Simulation summary

Formula	Space group	System	Method	Remark	Result
reaction in which HF2⁻ cleaves the Ge–N bond of GeF3-NHGe(OH)3, a model fragment of an oxidised germanium nitride surface, in an aqueous medium	-	plus 3 explicit H2O, etchant conc. 1 M, proceeding associatively	ωB97M-V/C-PCM//B3LYP-D4	this method missed its lab check	fourth-TS Gibbs energy measured from the separated reactants, Ge-F forms and H transfer, 25 °C -26.4 kJ/mol; ΔG of adduct intermediate IM4 with respect to the separate reactants at 25 °C -88.6 kJ/mol; Gibbs free energy of the fifth transition state (2 H transfers) relative to the separated reactants at 25 °C -67.2 kJ/mol; ΔG of the fifth intermediate (adduct) vs. separated reactants at 25 °C -91.1 kJ/mol; Gibbs energy of the sixth transition state relative to the separated reactants (Ge-N breaks and H transfer, 25 °C) -51.2 kJ/mol; Gibbs energy ΔG of the post-reactive complex relative to the reactants at infinite separation (25 °C) -111.7 kJ/mol
initially bare Si0.5Ge0.5(100)-p(2×2) with buckled dimers after adsorption of 8.2 Br per nm²	-	lateral cell area of 1.23 nm²	rev-vdW-DF2//r2SCAN+rVV10	a rebuilt layer, which a real surface needn't reach; one random arrangement of the alloy; r2SCAN+rVV10 missed its lab check on level shifts	vacuum level offset between the modified and unmodified surfaces (modified minus unmodified), referenced to the bulk-like region of the slab 0.33 eV
NiAl	Pm-3m	Ir migration by the vacancy mechanism, on Ni's site, paired with a vacancy of Ni	RPBE on r2SCAN geometries	not checked against measurements; activation energies built on it missed their lab check	migration barrier in all three dimensions 3.14 eV; highest saddle-point energy for solute jumps, relative to the most stable solute–vacancy pair 3.14 eV
NiSi2	Fm-3m, cubic	decohesion between adjacent (100) planes, fluorite, interlayer spacing at the cut 1.35 Å, complementary Si and Ni terminations	r2SCAN meta-GGA	-	traction at a rigid opening displacement of 1.05 Å 18.3 GPa; traction at a rigid opening displacement of 1.4 Å 13.7 GPa; traction at a rigid opening displacement of 1.9 Å 8.27 GPa; traction at a rigid opening displacement of 2.6 Å 3.54 GPa; traction at a rigid opening displacement of 3.6 Å 0.95 GPa
WN	Pm-3m	O trapped at a vacancy of W, O next to 3 W, host N displaced off the lattice sites	r2SCAN+rVV10 on rescaled r2SCAN geometries	not checked against measurements; the lowest interstitial has a host atom off its site, which may take a high barrier to reach; in the undisturbed crystal it would dissolve less, bind to vacancies much more strongly and perhaps move faster	interstitial O–vacancy binding energy without zero-point correction (positive = attractive) 2.37 eV; vacancy trap binding energy for the oxygen interstitial (attraction positive, r2SCAN ZPVE included) 2.36 eV
interstitial oxygen in amorphous indium gallium zinc oxide (In:Ga:Zn = 3:1:1)	-	where, in charge state 0, a peroxide bond joins an O lying 1.99 Å from Zn and 2.18 Å from In to an O lying 2.15, 2.24 and 2.64 Å from three In atoms	HISS	a learned potential made the glass; not checked against measurements, and a related check on crystals missed; a single hole may be bound too weakly; one site in one model	(0/-1) acceptor level below the conduction band 0.28 eV; (0/-1) acceptor level above the valence band 2.79 eV
bare CoSi2(111), ending in a Si-Co-Si trilayer	-	I atom (bonded to Si, and to Co of the surface) of intact adsorbed SiI4, coverage 0.91 per nm²	RPBE ΔSCF on r2SCAN+rVV10 geometries	not checked against measurements; at best metastable, as a reacted form is lower	I 3d5/2 BE shift (after adding the work function of the surface without adsorbates, reference: I attached to Si in SiI4 vapor) -1.27 eV
bimolecular gas-phase exchange RhF6 + SiH(CH3)3 → RhHF5 + SiF(CH3)3	-	-	PW6B95-D3(BJ)//ωB97X-D3(BJ)	not checked against measurements; a species has a lower, rearranged form	H(products) − H(reactants) at 298 K -213.9 kJ/mol